DFT results

| Crystal | Case | Functional | Remark | Thermochemical threshold E_th(0 K) [eV] |
|---|---|---|---|---|
| gas-phase dissociative electron attachment e⁻ + GeMeF2 → GeF2⁻ + CH3 | - | r2SCAN-D4//ωB97X-D3(BJ) | not checked against measurements | 0.16 |
| electron-impact fragmentation of TiHF3 gas into the cation TiF3⁺ and the atomic anion H⁻ | - | CCSD(T)//ωB97X-D3(BJ) | not checked against measurements | 11.09 |
| gas-phase DEA reaction PCl4 + e⁻ → PCl3⁻ + Cl | - | PBE0-D3(BJ)//ωB97X-D3(BJ) | not checked against measurements | -0.25 |
| B(OH2)⁺ + H + 2e⁻ channel in electron ionization of gaseous BH(OH2) | - | B2GP-PLYP-D3(BJ)//ωB97X-D3(BJ) | not checked against measurements; a structure keeps a stray imaginary mode; the neutral has a lower form | 9.79 |
| gas-phase ion-pair formation e⁻ + Ta(NtBu)(NMe2)3 → Ta(NMe2)3⁺ + NtBu⁻ + e⁻ | - | B2GP-PLYP-D3(BJ)//ωB97X-D3(BJ) | not checked against measurements | 11.06 |
| the gas-phase ion-pair formation e⁻ + AlH2(SH) → AlH2⁺ + SH⁻ + e⁻ | - | CCSD(T)//ωB97X-D3(BJ) | not checked against measurements | 8.97 |
| gas-phase ion-pair process e⁻ + AlH(OH)2 → AlH(OH)⁺ + OH⁻ + e⁻ | - | B2GP-PLYP-D3(BJ)//ωB97X-D3(BJ) | not checked against measurements | 10.82 |
| gas-phase dissociative electron attachment e⁻ + SiF3(NMe2) → SiF2(NMe2) + F⁻ | - | B2GP-PLYP-D3(BJ)//ωB97X-D3(BJ) | not checked against measurements | 3.55 |
| dissociative electron attachment to gas-phase AlOBr yielding O⁻ and AlBr | - | PBE0-D3(BJ)//ωB97X-D3(BJ) | not checked against measurements | 2.81 |
| the gas-phase dissociative electron attachment e⁻ + ZrCl2I → ZrCl2⁻ + I | - | CCSD(T)//ωB97X-D3(BJ) | not checked against measurements; includes a large, rough spin-orbit shift | 2.19 |
| gas-phase DEA reaction AlH2(NiPr2) + e⁻ → AlH(NiPr2)⁻ + H | - | ωB97M-V//ωB97X-D3(BJ) | not checked against measurements | 2.52 |
| the gas-phase ion-pair formation e⁻ + Si(OMe)3(OPh) → Si(OMe)3⁺ + OPh⁻ + e⁻ | - | PBE0-D3(BJ)//ωB97X-D3(BJ) | not checked against measurements | 8.35 |
| the gas-phase dissociative electron attachment e⁻ + Al(tBu)Cl2 → Al(tBu)Cl + Cl⁻ | - | ωB97M-V//ωB97X-D3(BJ) | not checked against measurements | 1.53 |
| gas-phase dissociative electron attachment e⁻ + AlH2(SMe) → AlH(SMe)⁻ + H | - | CCSD(T)//ωB97X-D3(BJ) | not checked against measurements | 2.01 |
| Pb(OH)2⁻ + OH channel of dissociative attachment to Pb(OH)3 in the gas phase | - | PBE0-D3(BJ)//ωB97X-D3(BJ) | not checked against measurements | 0.20 |
| electron-impact fragmentation of TaI4 gas into the cation TaI3⁺ and the atomic anion I⁻ | - | PBE0-D3(BJ)//ωB97X-D3(BJ) | not checked against measurements | 7.20 |
| gas-phase dissociative ionization e⁻ + Al(tBu)3 → Al(tBu)2 + tBu⁺ + 2 e⁻ | - | PBE0-D3(BJ)//ωB97X-D3(BJ) | not checked against measurements | 9.34 |
| gas-phase ion-pair formation e⁻ + TaCl4(NHMe) → TaCl3(NHMe)⁺ + Cl⁻ + e⁻ | - | ωB97M-V//ωB97X-D3(BJ) | not checked against measurements | 6.82 |
| the gas-phase dissociative electron attachment e⁻ + PdO(OH) → PdO⁻ + OH | - | PBE0-D3(BJ)//ωB97X-D3(BJ) | not checked against measurements | 1.20 |
| gas-phase dissociative ionization e⁻ + SiH3(dmp) → SiH2(dmp) + H⁺ + 2 e⁻ | dmp: 3-dimethylaminopropyl | CCSD(T)//ωB97X-D3(BJ) | not checked against measurements | 17.45 |
| the gas-phase dissociative ionization e⁻ + ZrF2Cl2 → ZrFCl2 + F⁺ + 2 e⁻ | - | r2SCAN-D4//ωB97X-D3(BJ) | not checked against measurements | 24.11 |
| electron-impact fragmentation of CFClBr2 gas into the cation CClBr2⁺ and the atomic anion F⁻ | - | PBE0-D3(BJ)//ωB97X-D3(BJ) | not checked against measurements | 8.97 |
| gas-phase ion-pair process e⁻ + H2SO4 → SO2(OH)⁺ + OH⁻ + e⁻ | parent molecule: sulfuric acid | ωB97M-V//ωB97X-D3(BJ) | not checked against measurements | 11.70 |
| the gas-phase dissociative electron attachment e⁻ + GeMe3(OMe) → GeMe2(OMe) + CH3⁻ | - | ωB97M-V//ωB97X-D3(BJ) | not checked against measurements | 3.36 |
| C2F5⁺ + F + 2e⁻ channel in electron ionization of gaseous C2F6 | parent molecule: hexafluoroethane | r2SCAN-D4//ωB97X-D3(BJ) | - | 14.51 |
| gas-phase ion-pair process e⁻ + SnH(OH)3 → SnH(OH)2⁺ + OH⁻ + e⁻ | - | ωB97M-V//ωB97X-D3(BJ) | not checked against measurements | 9.83 |
| electron-impact fragmentation of GeCl2(NH2) gas into the cation GeCl(NH2)⁺ and the atomic anion Cl⁻ | - | ωB97M-V//ωB97X-D3(BJ) | not checked against measurements | 7.81 |
| the gas-phase dissociative ionization e⁻ + SiMe3(OAc) → SiMe2(OAc) + CH3⁺ + 2 e⁻ | - | B2GP-PLYP-D3(BJ)//ωB97X-D3(BJ) | not checked against measurements | 13.67 |
| gas-phase dissociative ionization e⁻ + HfEtCl3 → HfCl3 + C2H5⁺ + 2 e⁻ | - | r2SCAN-D4//ωB97X-D3(BJ) | not checked against measurements | 11.26 |
| dissociative ionization channel Ir(allyl)(g) + e⁻ → Ir(g) + allyl⁺(g) + 2 e⁻ | - | B2GP-PLYP-D3(BJ)//ωB97X-D3(BJ) | not checked against measurements; includes a large, rough spin-orbit shift | 11.33 |
| gas-phase dissociative electron attachment e⁻ + Al(iPr)Cl → AlCl⁻ + iPr | - | r2SCAN-D4//ωB97X-D3(BJ) | not checked against measurements | 0.81 |
| fragmentation of gaseous HfCl3(OH) into HfCl3 and OH⁻ upon electron capture | - | PBE0-D3(BJ)//ωB97X-D3(BJ) | not checked against measurements | 4.05 |